Computed values

Formula & Symmetry & Method & Bulk modulus B0 [GPa] \\
\hline
Cu2InScO4 & P2/m & MACE-MPA-0+D3(BJ) (machine-learned potential) & 130 \\